[DD-r²SCANH with spin-orbit coupling] F6 Mg1 Sn2 in P3m1: calculated electronic band gap = 6.78 eV
[r²SCAN+rVV10] Bi2 F4 S1 in R-3m: calculated electronic band gap = 2.75 eV
[DFT-HSE06] As1 Lu2 O2 in Ibam: calculated electronic band gap = 0.93 eV
[DFT-HSE06] As2 Ca1 In2 in P6_3/mmc: calculated electronic band gap = 0.57 eV